First-principles data

| Formula | Case | Method | Distance from Ta to Sb (the 4 nearest Sb) [Å] | Stretching force constant between Ta and Sb (the 4 nearest Sb) [eV/Å²] |
|---|---|---|---|---|
| zinc-blende GaSb | tantalum dopant on a gallium site, neutral, 2 unpaired electrons | r2SCAN | 2.72 | 7.9 |